DFT results

When Cd2 Pb2 S3 Te1 (R3m) is calculated with DFT-PBEsol, the E$_f$ is -0.39 eV/atom.